DFT results

[r2SCAN] interstitial F at the coincidence interface of NiAl(110) with Si-terminated 3C-SiC(111), one solute atom per 1.16 nm², matched at 10:14 surface cells, rotated by 10.9°, SiC strained by 1.4% and -0.6% (remark: not checked against measurements; an idealized interface, with no sites tried inside the SiC; includes a transfer of charge that parted faces wouldn't have): E_seg,FS (interstitial site in bulk NiAl, solute on the SiC fracture surface, negative if favourable) = -5.79 eV